Simulation summary

W native oxide (a-WO3 model, OH coverage 4.1 nm⁻²) versus a-HfO2 (OH coverage 6.7 nm⁻²), initial uptake of tetrakis(dimethylamido)hafnium after the inhibitor trimethoxy(propyl)silane (100 Pa; a full layer wherever it stays), precursor at 10 Pa | transition-state theory on HSE06-D3(BJ)//r²SCAN+rVV10 (no better than guessing on published processes) (remark: r2SCAN+rVV10 missed its lab check on sticking probabilities; first steps on ideal surfaces, not a film's selectivity; one patch of a glass that a learned potential made; the limits are for a further step that takes 1 s or no time; this approach missed its lab check on selectivity; uptake on oxidised W is rough) | lower limit of the base-10 logarithm of the rate of uptake on oxidised W relative to that on HfO2 at 150 °C: 1.8 | upper estimate of the log10 relative uptake rate, surface-oxidized W versus HfO2, at 150 °C: 13.8